compound; space group; case; theory; E_rel (reference: R3m ordering, 43% unlike pairs) [meV per atom]
Ga3Al4P7; R3m; R3m order with 14% unlike pairs; GFN1-xTB (tight binding); 20.36